## 2H-stacked MoS2 (P63/mmc) in which iodine substitutes for 1% of the sulfur atoms (impurity density 3.7×10²⁰ cm⁻³), bulk layered crystal, periodic array of neutral dopants, at the undoped r2SCAN+rVV10 lattice, no spin-orbit coupling
TASK on r²SCAN+rVV10 geometries results
remark: not checked against measurements; its carriers are neither clearly free nor bound
E_V(doped) − E_V(undoped) with the host cores aligned: -0.006 eV
fraction of spectral weight preserved at the valence band edge: 99 %
I share of the VB edge: 0.1 %
minority-spin VBM minus majority-spin VBM: 0.016 eV

## cleavage of the Ge–O bond of the germanium silicate cluster model GeF3-OSi(OH)3 by OH⁻ in water, 3 further explicit waters, etchant at 1 mol/L, associative path
ωB97M-V/C-PCM//B3LYP-D4 results
remark: this method missed its lab check; the change with temperature is unreliable
log10 of the pseudo-first-order Eyring rate constant per bond in s⁻¹ at 80 °C and 1 mol/L etchant: 5.9

## SiO2 on the polar planes of SiC (4H polytype, model 4), C atom (bonded to 1 C at 1.65 Å and 3 Si at 1.89 to 2.00 Å; 2.1 Å from the defect's centre; 1.3 Å into the 4H-SiC from the interface at the Si face (0001) of 4H-SiC) at a regular C-C bond with added 2 F (charge -2; 0.2 Å into the amorphous SiO2 from the interface at the Si face (0001) of 4H-SiC) in a stack
HSE06 ΔSCF results
remark: atoms' shifts narrowly missed their lab check; one small model of the interface; the passivant doesn't stay bonded at the defect
XPS binding-energy shift of C 1s from the same atom's defect-free value: -1.18 eV

## OH-terminated α-cristobalite SiO2(101) with 4.9 OH nm⁻² as single silanols, reaction Zn-O-H* + GaMe3 → Zn-O-GaMe2* + CH4 (next cycle's ligand exchange; following O-H* + ZnMe2 → O-ZnMe* + CH4 and then O-ZnMe* + H2O → O-Zn(OH)* + CH4; the grafted Zn is bonded to one O and one OH of the surface), 1.63 nm² cell
HSE06-D3(BJ)//r²SCAN+rVV10 results
remark: r2SCAN+rVV10 missed its lab check on barriers; a higher saddle may lie on the way; a lower path may exist
forward barrier from the adsorbed state: 1.17 eV
saddle-point energy relative to the reactant asymptote: 0.07 eV
reverse barrier height measured from the adsorbed product state: 1.41 eV

## HfZrO4 [Pc, no. 7], La–Y defect pair (La_Hf–Y_Hf), an ordered alloy, in its lowest form at each charge
HSE06 hybrid DFT results
remark: not checked against measurements
formation energy relative to the unstrained crystal at -1.5% hydrostatic volume strain, defect charge 0: 410 meV
formation energy relative to the unstrained crystal at +1.5% hydrostatic volume strain, defect charge 0: -400 meV
formation energy at -2% (001) biaxial strain relative to the unstrained crystal, q = 0: 665 meV
formation energy at +2% (001) biaxial strain relative to the unstrained crystal, q = 0: -627 meV
ΔE_f (q = 0) at -1% strain under uniaxial stress along [100]: 127 meV
ΔE_f (q = 0) at +1% strain under uniaxial stress along [100]: -125 meV

## zinc-blende InP, S–vacancy defect pair (S_P–v_In), charge 0, spin 1, about Cs symmetry, nucleus: In with 4 P at 2.55 to 2.57 Å, 2.55 Å from the atom with the most spin, mean of 2 alike
HSE06 hybrid DFT results
remark: the ground state is unsure; the isotropic part lacks core polarization
principal ¹¹⁵In hyperfine coupling constant of smallest magnitude: -46.9 MHz
principal ¹¹⁵In hyperfine coupling constant of intermediate magnitude: -50.7 MHz
A(¹¹⁵In) principal value (largest in magnitude): -53.4 MHz

## diamond-cubic Ge [Fd-3m], Cu on Ge's site, at the measured lattice, charge -1, spin 1, about C3v symmetry, nucleus: Cu with 4 Ge at 2.31 to 2.35 Å, part of the defect and with the most spin
PBEsol on HSE06 geometries results
remark: the ground state is unsure; probably depends on the cell's size; sensitive to the k-mesh
atomic spin population (Voronoi partitioning): 0.215 electrons

## gaseous Zn(SiMe3), name: (trimethylsilyl)zinc
G0W0@ωB97X-D3(BJ)//ωB97X-D3(BJ) results
remark: not checked against measurements
vertical ionization energy from occupied level 1 (counted from the HOMO, degenerate levels as one): 6.4 eV
vertical ionization energy from occupied level 2 (counted from the HOMO, degenerate levels as one): 9.2 eV
vertical ionization energy from occupied level 3 (counted from the HOMO, degenerate levels as one): 10.0 eV
vertical ionization energy from occupied level 4 (counted from the HOMO, degenerate levels as one): 10.9 eV
vertical ionization energy from occupied level 5 (counted from the HOMO, degenerate levels as one): 13.7 eV
vertical ionization energy from occupied level 6 (counted from the HOMO, degenerate levels as one): 14.4 eV

## Si–Si bond-breaking reaction of OH⁻ with SiH3-SiH3, a cluster model for silicon, in water, 4 further explicit waters, etchant at 1 mol/L, associative path
ωB97M-V/C-PCM//B3LYP-D4 results
remark: this method missed its lab check
G_rel of the product complex (25 °C, reference: infinitely separated reactants): -81.0 kJ mol⁻¹

## amorphous In-Ga-Zn oxide (In:Ga:Zn = 2:1:1), In atom (neighbours O at 2.05, 2.09, 2.12, 2.19 and 2.34 Å; nearest metal Ga at 2.95 Å; 2.66 Å from the defect) at an O vacancy (charge +1; the missing O was bonded to 2 In, 1 Ga and 1 Zn; nearest metals Ga at 2.2 Å, Zn at 2.2 Å, In at 2.4 Å, In at 2.7 Å and In at 3.2 Å)
r2SCAN meta-GGA results
remark: not checked against measurements; a learned potential made the glass; this method's Ga and In couplings were 30 to 70% too small in two measured radicals; the isotropic part lacks core polarization; this form is never the stable one in HSE06
¹¹⁵In isotropic hyperfine coupling constant: 291 MHz
principal value of A(¹¹⁵In) with the smallest magnitude: 275 MHz
principal value of A(¹¹⁵In) with the second-largest magnitude: 279 MHz
¹¹⁵In A-tensor principal value (largest by absolute value): 320 MHz

## Al substituting for In near the a-Al2O3/a-In3GaZn2O8 interface, 2.3 Å into the amorphous In3GaZn2O8 from interface 1, at a site bonded to 5 O
HSE06 hybrid DFT results
remark: one site in one model; involves a charge at which the stack's own anions bond to each other; this method missed its lab check
thermodynamic charge-state transition energy (+2/0) measured from the valence band top of amorphous In3GaZn2O8: 1.02 eV
depth of the (+2/0) defect level below the conduction band edge of amorphous In3GaZn2O8: 1.24 eV
thermodynamic charge-state transition energy (+2/0) measured from the valence band top of amorphous Al2O3: 0.86 eV
depth of the (+2/0) defect level below the conduction band edge of amorphous Al2O3: 4.57 eV

## elementary step (CH3)2NNH2* → CH3N(CH2)NH2* + H* on Ir(111) precovered with 1.9 cyclopentadienyl groups per nm², 1.61 nm² cell
harmonic transition-state theory on rev-vdW-DF2 results
remark: this method missed its lab check on clean surfaces' barriers; the layer has a lower arrangement that the search missed; may be too fast, as any rise to the separated fragments isn't counted
log10 k_fwd (s⁻¹) at 200 °C: 5.9
log10 k_fwd (s⁻¹) at 300 °C: 7.1
log10 k_fwd (s⁻¹) at 400 °C: 7.9

## Zn4SeS3 [P-43m, no. 215], Ru interstitial (Ru_i), an ordered alloy
DD-RSH-CAM results
nearest-neighbour Ru–S distance, charge state +2: 2.56 angstrom
nearest-neighbour Ru–S distance, charge state +1: 2.56 angstrom
nearest-neighbour Ru–Zn distance, charge state 0: 2.54 angstrom

## gaseous BMe2(dmp), name: (3-dimethylaminopropyl)dimethylborane
ωB97M-V without VV10//ωB97X-D3(BJ) results
dipole moment μ: 4.09 D

## In-Ga-O in the amorphous phase (In:Ga at. ratio 3:1), 15 O atoms (those within 4 Å of the defect) at an O vacancy holding two H (charge 0; as two H on metals; the missing O was bonded to 2 In and 2 Ga; nearest metals Ga at 1.8 Å, In at 2.3 Å, Ga at 2.5 Å, In at 2.6 Å and Ga at 3.5 Å)
r2SCAN meta-GGA results
remark: not checked against measurements; a learned potential made the glass
mean O 1s binding energy shift in the initial-state approximation, relative to the same atoms without the defect: 0.01 eV

## gas-phase dissociative electron attachment e⁻ + VCp(OH) → VCp + OH⁻
r²SCAN-D4//ωB97X-D3(BJ) results
remark: not checked against measurements
thermodynamic threshold energy at 0 K: 3.79 eV